Computed values

ordered Mg0.5Zn0.5Te (010) (#33), 17.7 Å film by r2SCAN meta-GGA → ionisation energy 5.8 eV
ScTeI (#156), 2D sheet, 4 layers by vdW-DF3-opt2 (remark: doubtful) → ionisation energy 4.0 eV
K2AuAgO4 (010) (#38), 8.6 Å film by HSE06 hybrid DFT → ionisation energy 4.8 eV
Lu2MoO6 (101) (#121), 15.4 Å film by HISS → ionisation energy 8.2 eV